a neutral He atom interacting with a neutral Se atom in vacuum (lowest electronic state found, spin-unrestricted) was studied in scalar-relativistic r2SCAN, where its expectation value of S² (0.3 Å apart) equals 0.00, its expectation value of S² (0.35 Å apart) equals 0.00, its expectation value of S² (0.4 Å apart) equals 0.00, its expectation value of S² (0.45 Å apart) equals 0.00, its expectation value of S² (0.5 Å apart) equals 0.00 and its expectation value of S² (0.6 Å apart) equals 0.00.

Within scalar-relativistic r2SCAN, a neutral Os atom interacting with a neutral Pb atom in vacuum (lowest electronic state found, spin-unrestricted) is found to have an expectation value of S² (1.6 Å apart) of 2.03, an expectation value of S² (1.8 Å apart) of 2.03, an expectation value of S² (2 Å apart) of 2.07, an expectation value of S² (2.2 Å apart) of 2.17 and an expectation value of S² (2.4 Å apart) of 2.42.

Within scalar-relativistic r2SCAN, an isolated pair of neutral He and I atoms (lowest electronic state found, spin-unrestricted) is found to have an expectation value of S² (1.4 Å apart) of 0.75, an expectation value of S² (1.5 Å apart) of 0.75, an expectation value of S² (1.6 Å apart) of 0.75, an expectation value of S² (1.8 Å apart) of 0.75, an expectation value of S² (2 Å apart) of 0.76 and an expectation value of S² (2.2 Å apart) of 0.76.

a neutral Rb atom interacting with a neutral Sr atom in vacuum (lowest electronic state found, spin-unrestricted) was studied in scalar-relativistic r2SCAN, where its expectation value of S² (3.5 Å apart) equals 0.79, its expectation value of S² (3.75 Å apart) equals 0.79 and its expectation value of S² (4 Å apart) equals 0.79.